Calculated properties

We ran DFT-HSE06 on monoclinic ordered Sn0.25Si0.375Ge0.375 in Pm and found that its formation energy from the elements is 0.09 eV atom⁻¹.